DFT results

r2SCAN+rVV10 predicts that MgSnO$_2$ (Ama2) has an enthalpy of formation of -1.96 eV per atom. HSE gives a (001)-oriented surface of Ba$_2$Cu$_4$Zn$_5$ (C2/m) (6.2 Å thick film) a vacuum work function of 2.79 eV. GGA-PBEsol predicts that Ba$_2$LaRhO$_6$ (Fm$\bar{3}$m) has an elastic stiffness c44 of 23.84 GPa, a largest local magnetic moment (spin contribution) of 0.988 μB, a Poisson's ratio (Voigt–Reuss–Hill average) of 0.350, a longitudinal acoustic velocity (polycrystalline average) of 5.426 km s⁻¹, a polycrystalline transverse sound velocity of 2.603 km s⁻¹ and an elastic Debye temperature θ$_D$ of 350.9 K. r2SCAN-L predicts that GeBi$_2$Te$_4$ (R$\bar{3}$m) has a theoretical width of the largest electronic gap close to E$_F$ of 0.851 eV and a theoretical highest occupied to lowest unoccupied eigenvalue gap of 0.851 eV. Experiment gives it a band gap of 0.2 eV (0 K). r²SCAN gives a (110)-oriented surface of YSc$_2$In$_2$N$_5$ (I4/mmm) (4.6 Å thick film) an average nearest-neighbor distance of 2.219 angstrom, a distance between the top and bottom atomic planes of the slab of 2.488 angstrom and a minimum nearest-neighbour distance of 2.116 angstrom. GGA-PBEsol gives the neutral Sc vacancy (site 1 of 2) in YSc$_7$N$_8$ (Fm$\bar{3}$m) (supercell of 32 atoms) (remark: doubtful) a M$_{tot}$ per cell of 0.306 μB and a largest local magnetic moment (spin contribution) of 0.046 μB. GGA-PBEsol gives RbAuS$_2$ (P4/mbm) a lowest zone-center optical phonon frequency (negative if imaginary) of 26.84 cm⁻¹. HSE predicts that SrBe$_2$PAs (I4mm) has a theoretical width of the largest electronic gap close to E$_F$ of 1.270 eV and a theoretical highest occupied to lowest unoccupied eigenvalue gap of 1.270 eV. GGA-PBEsol gives a (10$\bar{1}$0)-oriented surface of CoAuCu$_4$Sn$_6$ (P$\bar{3}$m1) (3.5 Å thick film) an average nearest-neighbor distance of 2.538 angstrom, a distance between the top and bottom atomic planes of the slab of 2.331 angstrom and a minimum nearest-neighbour distance of 2.484 angstrom. r²SCAN predicts that a slab model of the (100) surface of SrAuBi$_2$ (~7 Å thick, indexed on the ordered crystal's axes, outermost Sr replaced by Ca) has a vacuum work function of 3.75 eV. PBEsol+D3(BJ) predicts that Mg$_6$Se$_4$TeS (Cm) has a m$_h$* (harmonic average over directions) of 0.554 m₀ and a ΔH$_{mix}$ relative to Mg$_3$Se$_2$Te (P3m1) and Mg$_3$Se$_2$S (P3m1) of 1.243 meV/atom. r2SCAN+SOC predicts that Ta$_5$W$_3$ (P4/mmm) has a mean atomic volume of 17.1 Å^3/atom. HSE03+SOC predicts that a (010)-oriented surface of AuAsTe (Cm) (6.0 Å thick film) has a conduction band minimum below the vacuum level of 4.89 eV. HSE06+D3(BJ) gives the neutral S vacancy in Se$_2$S (P2$_1$) (supercell of 48 atoms) a theoretical width of the largest electronic gap close to E$_F$ of 1.531 eV and a theoretical highest occupied to lowest unoccupied eigenvalue gap of 1.531 eV. AM05 predicts that F on the O site (next to 2 Fe and 2 Ti) in iron dititanate (P$\bar{1}$) (1 of 20 replaced) (remark: doubtful: the moment doesn't fit the electron count, so bands are partly filled on this k-mesh) has a M$_{tot}$ per cell of 0.638 μB and a largest local magnetic moment (spin contribution) of 3.566 μB. r²SCAN gives Cr on the Mn site in MnFeSn$_4$ (I422) (1 of 4 replaced) a lattice parameter along the a axis of 6.669 angstrom, a lattice parameter c of 5.400 angstrom, a doped-site bond distance d$_{avg}$, averaged over the 10 nearest neighbours of 2.818 angstrom and a relative variation of the volume per atom of -0.426 %.